DFT results

crystal  symmetry  system  functional  remark  result
clean RuAl(110)  -  Nb atom (bonded to 5 Cl, and to Al of the surface) of intact adsorbed NbCl5, coverage 1.00 per nm²  r²SCAN ΔSCF on r²SCAN+rVV10 geometries  not checked against measurements; at best metastable, as a reacted form is lower; less sure for a transition metal in a compound  Nb 3d5/2 CLS relative to Nb coordinated to 5 Cl in an isolated NbCl5 molecule, with the pre-adsorption surface work function added -5.22 eV; initial-state Nb 3d5/2 binding energy shift (vs. Nb bound to 5 Cl in gaseous NbCl5, work function of the adsorbate-free surface added) -1.80 eV; screening contribution to the Nb 3d5/2 binding energy shift with respect to Nb bound to 5 Cl in gaseous NbCl5, with the work function of the adsorbate-free surface added -3.42 eV
low-density amorphous InGaZnO4 (4.75 g/cm³)  -  O atom (bonded to 2 In and 1 Ga; to 3 In and 1 Ga without the defect; 2.60 Å from the defect) at an O vacancy (charge +2; the missing O was bonded to 1 In, 1 Ga and 1 Zn; nearest metals Ga at 2.1 Å, In at 2.5 Å, Zn at 2.5 Å, In at 3.3 Å and Ga at 3.4 Å)  r2SCAN  such values missed their lab check; a learned potential made the glass  C_Q (e²qQ/h) of ¹⁷O 5.54 MHz; ηQ 0.73
gaseous TiCpF2  -  name: (cyclopentadienyl)difluorotitanium  ωB97M-V//ωB97X-D3(BJ)  a ground state's spin is unsure; spin-contaminated  ΔE_relax (anion, neutral geometry → anion geometry) -0.22 eV
clean TiN(100)  -  reaction PhSH → SPh* + H* (by S-H scission, with the H going to the surface's N; PhSH = benzenethiol), 1.16 nm² cell  r²SCAN+rVV10  -  bond distance of the new H-N bond in the final state 1.04 Å
RP Ba3Ti2O7  -  stress-free, space group Fmm2, the ideal Ruddlesden-Popper cell's axes a ≤ b  PBEsol on r²SCAN+rVV10 geometries  this method missed its lab check  aa component of the electronic dielectric tensor 5.49; ε^∞_bb 5.49; high-frequency dielectric constant along c 5.40
elementary step CH2CH* + * → CH2* + CH* on Al-terminated Al3Ta(110)  -  -  rev-vdW-DF2  not checked against measurements  reaction energy for separately adsorbed reactants and products 0.07 eV
H/Si(001)-(2×1) (H on the remaining sites, one Ga at the other end of the first atom's dimer)  -  reaction Cl* + H* → HCl(g) (recombinative desorption) at neighbouring atoms of two dimers in one row (Si-Cl and Si-H), no H on Ga, 2.36 nm² cell  r²SCAN+rVV10  not checked against measurements  overall reaction energy, products separated 3.09 eV; reaction energy with products still adsorbed 2.84 eV; ΔE_des of the gaseous product 0.25 eV
initially bare wurtzite ZnO(10-10), after replacing 0.7 O per nm² by 2 Br each  -  reaction O(surface) + Br2(g) → 2 Br(surface) + 1/2 O2(g), 1.34 nm² cell  rev-vdW-DF2//r²SCAN+rVV10  not checked against measurements  mean reaction energy between zero coverage and this coverage -0.96 eV
SiH4 adsorbed on Ru(0001) precovered with 7.9 O per nm²  -  1.02 nm² cell  optB88-vdW//rev-vdW-DF2  the same calculation in rev-vdW-DF2 missed its lab check on clean surfaces; it may split as it lands  adsorption energy E_ads (negative = bound) -1.54 eV
Mo  Im-3m  under a constant hydrostatic pressure of 8 GPa, in shear on (112) along [-1-11], other stresses relaxed, stress and strain counted from the hydrostatic state  r2SCAN  -  Cauchy shear stress at 19.2% shear strain 17.6 GPa; Cauchy shear stress at 21% shear strain 16.8 GPa
Si(100)-(2×1), with one OH and one H on each dimer, and every OH on the same side of the row  -  etch step (*Si)2(*SiH)Si(OH) + HCl(g) → (*Si)2(*SiH)SiCl + H2O(g) (HCl replacing OH), 1.18 nm² cell  transition-state theory on ωB97M-V//r²SCAN+rVV10 with a CCSD(T) cluster correction  r2SCAN+rVV10 missed its lab check on barriers  log10 r (r in s⁻¹ per free site) from the gas phase at 1 Torr, 25 °C -4.1; log10 r (r in s⁻¹ per free site) from the gas phase at 1 Torr, 250 °C -1.4; log10 r (r in s⁻¹ per free site) from the gas phase at 1 Torr, 600 °C 0.0; log10 of the rate constant (s⁻¹) from the adsorbed state at 25 °C -0.3; log10 of the rate constant (s⁻¹) from the adsorbed state at 250 °C 5.1; log10 of the rate constant (s⁻¹) from the adsorbed state at 600 °C 8.0
V_O in a-In-Zn-O (In:Zn = 1:1)  -  162-atom sample no. 5  HSE06 (relaxed in HSE06) + transition-state theory with r²SCAN prefactors  a learned potential made the glass; not checked against measurements; the highest saddle's energy is only estimated; corrected for the glass's own relaxation  Arrhenius activation energy of the defect diffusivity (q = +2, 100–400 °C) 1.11 eV; log10 of the frequency factor D0 for diffusion in cm²/s, charge +2, 100–400 °C -2.7
H added to a threefold-coordinated Si atom (bonded to three C) near the interface of SiO2 with the polar surfaces of 4H-SiC (model 2)  -  0.8 Å into the 4H-SiC from interface 1, the Si face, (0001), of 4H-SiC against SiO2  HISS  one site in one model; shallow levels aren't counted; a lower structure may be missing  q (stable for all EF in the 4H-SiC gap) 0.00 e
α-cristobalite SiO2(101) slab bearing 4.9 single silanols (≡Si-OH) per square nanometer of surface  -  band of the O-H stretch of hydrogen-bonded OH bonded to Si (2 modes per cell) at the reacting site before the step Hf-O-H* + HfCl4 → Hf-O-HfCl3* + HCl (earlier: HfCl4 binds at O-H and loses Cl as HCl, then H2O replaces the grafted group's Cl with OH, releasing HCl (three times)), 1.6 nm² cell  PBEsol  such values missed their lab check in r2SCAN+rVV10  intensity-weighted band centre (harmonic) 3069 1/cm
GeSi3  P-4m2  interstitial P, an ordered alloy  DD-RSH-CAM  a lower state may be missing; a charge may not be stable; this method missed its lab check on levels  ZPL of the conduction-band-to-defect transition (initial charge state +1) 0.45 eV; reorganisation energy λ for electron capture by a centre of charge +1 0.12 eV; average phonon energy for electron capture in charge state +1 26 meV; classical barrier for electron capture by multiphonon emission at a center of charge +1 0.22 eV; emission peak energy for radiative electron capture in charge state +1 0.33 eV; spectral width of the emission at T = 300 K (e⁻ capture, initial q = +1) 0.20 eV
vacuum-separated ZrO2 (011) slab containing 8 cation planes and constructed from the non-centrosymmetric orthorhombic structure (space group Pca2_1)  -  polar axis c, with 3 HCl taken up on each face per 38 Å² cell  one-shot HSE06 on r²SCAN+rVV10 orbitals and geometries  not checked against measurements; includes the effect of the field from its faces' net charge; it may have no barrier to the lower form; rough, as the bare film leaves this phase; only metastable  ΔE per adsorbed HCl with respect to the clean film (negative when adsorption is favored) -0.872 eV
monoclinic HfO2  P21/c  N on O's site next to N on O's site, charge +1, spin 1/2, on the O site with 3 Hf at a mean 2.08 Å and the O site with 3 Hf at a mean 2.08 Å, about C1 symmetry  r²SCAN on HSE06 geometries  -  combined contribution of all hafnium atoms to the net spin magnetisation 0.08 electrons; combined contribution of all nitrogen atoms to the net spin magnetisation 0.83 electrons; combined contribution of all oxygen atoms to the net spin magnetisation 0.09 electrons
amorphous In-Ga-Zn oxide (In:Ga:Zn = 1:2:1)  -  In atom (bonded to 6 O at 2.06 to 2.47 Å), defect-free, quenched sample 3  LAK on r²SCAN geometries  such values missed their lab check, which had only other elements; a learned potential made the glass  quadrupole coupling constant C_Q of ¹¹⁵In 266 MHz
Pca2₁ ZrO2 with 3.12% Te on the cation sites  -  stress-free, one quasi-random Zr31TeO64 cell, uniform polarization reversal with oxygen crossing the cation planes, through Pbcm  PBEsol  not checked against measurements  barrier height for polarization switching 140.3 meV per formula unit; ΔE between final and initial polarization states, E_final − E_initial, with dopants kept on their original sites 0.0 meV per formula unit; Psp (half the switching charge along c) 67.8 μC/cm2
the gas-phase dissociation SnCl3(NHtBu) → SnCl3 + NHtBu  -  -  ωB97M-V//ωB97X-D3(BJ)  not checked against measurements  D_0 2.89 eV
HBr on the bare In2O3(111) surface, bixbyite structure  -  coverage 0.56 per nm², intact  rev-vdW-DF2//r²SCAN+rVV10  not checked against measurements; at best metastable, as a reacted form is lower in r2SCAN+rVV10  adsorption energy (negative if bound) -0.39 eV
rutile SnO2  -  oxygen–tin divacancy, charge -1, spin 1/2, about C1 symmetry, nucleus: Sn with 6 O at 2.02 to 2.08 Å, 2.07 Å from the atom with the most spin  PBEsol on HSE06 geometries  the isotropic part lacks core polarization  a_iso(¹¹⁹Sn) 244 MHz; axial hyperfine parameter b(¹¹⁹Sn) in A∥ = a + 2b 4.12 MHz
dissociative attachment process e + TiCl2Br2 → Br + TiCl2Br⁻ in the gas phase  -  -  B2GP-PLYP-D3(BJ)//ωB97X-D3(BJ)  not checked against measurements  reaction threshold energy from thermochemistry at 0 K 1.38 eV
a-SiOCN containing 11 at.% H (Si40O40N18C10H14 cell)  -  one H2 molecule, at one cell's lowest site, centred 2.95 Å from the nearest atom of the undisturbed glass, closest contact H to H 2.84 Å  r²SCAN on r²SCAN+rVV10 geometries  not checked against measurements; the glass is a bond-switching model  solution energy E_sol (gas-phase reference, negative = bound) -0.05 eV
SiHF2⁺ formation from gas-phase SiH2F2 (e⁻ + SiH2F2 → SiHF2⁺ + H + 2e⁻)  -  -  ωB97M-V//ωB97X-D3(BJ)  not checked against measurements  reaction threshold energy from thermochemistry at 0 K 12.36 eV
oxygen at the coincidence-lattice interface of copper (111) with the nitrogen-terminated (0001) face of WC-type TaN  -  one solute atom per 0.66 nm², matched at 4:3 surface cells, rotated by 30°, TaN strained by -0.6% and -0.6%  RPBE  not checked against measurements; an idealized interface, with no sites tried inside the TaN  lowest segregation energy, referenced to an interstitial site in bulk Cu (negative values favour segregation) -0.45 eV
pair of neutral Cr and Tc atoms in vacuum  -  lowest electronic state found, spin-unrestricted  scalar-relativistic r²SCAN  -  S² expectation value at an internuclear distance of 0.6 Å 3.76; S² expectation value at an internuclear distance of 0.7 Å 0.78; S² expectation value at an internuclear distance of 0.8 Å 0.78; S² expectation value at an internuclear distance of 0.9 Å 0.79; S² expectation value at an internuclear distance of 1 Å 0.81; S² expectation value at an internuclear distance of 1.1 Å 0.85
the reaction cyclo[CH2CH2CH2CH2CH2CH2]* → cyclo[CH2CH2CH2CH2CH2CH]* + H* on Mo/N-terminated β-Mo2N(001)  -  -  RPBE//rev-vdW-DF2  the reactant is unbound in this method, so this means little  forward activation barrier from the adsorbed reactant 1.06 eV
intermediate in the aqueous cleavage of the Si-N bond of Si(CH3)3-NHSiH3 (a cluster model of SiCN) by acid hydrolysis with H3O⁺  -  3 further explicit waters, etchant at 1 mol/L, associative path; at this point: adduct  ωB97M-V/SMD//B3LYP-D4  -  WBI(Si–N_leaving) 0.36; partial charge on the central Si from IAO population analysis 1.47 e; IAO atomic charge on the departing N atom -0.94 e; Wiberg bond order (WBO) of the new silicon–oxygen bond 0.35
pair of neutral Hg and Tl atoms in vacuum  -  lowest electronic state found, relative to the separate atoms  scalar-relativistic ωB97M-V  not checked against measurements  pair interaction energy at an interatomic distance of 0.45 Å 8379.1 eV; pair interaction energy at an interatomic distance of 0.5 Å 5846.0 eV; pair interaction energy at an interatomic distance of 0.6 Å 3098.5 eV; pair interaction energy at an interatomic distance of 0.7 Å 1764.5 eV; pair interaction energy at an interatomic distance of 0.8 Å 1047.2 eV; pair interaction energy at an interatomic distance of 0.9 Å 643.7 eV
polar orthorhombic (Pca21) HfO2 with Y on 3.12% of the cation sites and Nb on 3.12% of the cation sites  -  stress-free, one quasi-random Hf30YNbO64 cell, single domain, axis 1 the long one and 3 along the polarization as counted from fluorite  PBEsol  not checked against measurements  piezoelectric modulus d33 -2.0 pm/V; piezoelectric modulus d31 -3.0 pm/V; piezoelectric modulus d32 -1.9 pm/V; piezoelectric modulus d15 -2.6 pm/V; piezoelectric modulus d24 7.9 pm/V; d33,f piezo coefficient of a clamped thin film (c-axis direction) -3.55 pm/V
S vacancy filled by NH2 in a freestanding 2H-WS2 monolayer  -  -  HSE06  such values missed their lab check  (0/+1) charge transition level above the VBM 1.09 eV; (0/+1) charge transition level below the CBM 1.27 eV; Fermi-level position of the +1/0 charge-state transition, with the vacuum level as zero -5.02 eV; (-1/0) charge transition level above the VBM 2.21 eV; (-1/0) charge transition level below the CBM 0.15 eV; Fermi-level position of the 0/-1 charge-state transition, with the vacuum level as zero -3.90 eV